| compound | symmetry | system | method | remark | result |
|---|---|---|---|---|---|
| H2AlCl5 | P1 | - | SevenNet-l3i5+D3(BJ) (machine-learned potential) | - | shear modulus (Hill average) 4.19 GPa; Young's modulus (Hill average) 10.30 GPa; Poisson's ratio (Hill average) 0.229 |
| Ti$_{4}$Zr$_{2}$NbHfAs$_{4}$ | Amm2, No. 38 | - | optB88-vdW | doubtful: it includes the strain energy of another functional's geometry | formation energy -0.86 eV per atom |
| Pd$_{3}$PtP | C2/m, No. 12 | +2% biaxial strain in the (001) plane | DFT (r2SCAN) | doubtful | mean distance to the nearest neighbour 2.396 Å; shortest distance from Pt to its first shell of neighbours 2.392 Å; longest distance from Pt to its first shell of neighbours 2.416 Å |
| O1-nickel dioxide | P-3m1, No. 164 | - | RPA@r2SCAN | - | formation energy -0.72 eV per atom |